First-principles data

Task: estimate the r2SCAN+D3(BJ) result for ZrTaVMoS8 (space group Pmm2).
Answer: mean atomic volume 19 Å³/atom

Q: What does PET-MAD-S 1.6+D3(BJ) (machine-learned potential) give for Sb2STe2 (space group P2/m) (+2% uniaxial strain along [010])?
A: The mean atomic volume is 30 Å³/atom.